Computed values

interstitial oxygen in amorphous indium gallium zinc oxide (In:Ga:Zn = 3:2:1), at a site where it rests at charge 0 as a peroxide ion, with O bonded to Zn at 2.10 Å, In at 2.13 Å, In at 2.37 Å, and O bonded to Ga at 2.08 Å, In at 2.27 Å, In at 2.58 Å by HISS (remark: a learned potential made the glass; not checked against measurements, and a related check on crystals missed; one site in one model) → (−2/0) level's depth below the conduction band minimum 1.21 eV, (−2/0) level relative to the valence band maximum 1.86 eV
N on O's site in amorphous InGaZnO4, at an O site originally bonded to In at 2.05 Å, In at 2.06 Å, In at 2.12 Å by HISS (remark: a learned potential made the glass; not checked against measurements, and a related check on crystals missed; a single hole may be bound too weakly; one site in one model; includes a lasting rearrangement of the glass) → (0/+1) level's depth below the conduction band minimum 1.64 eV, (0/+1) level relative to the valence band maximum 1.65 eV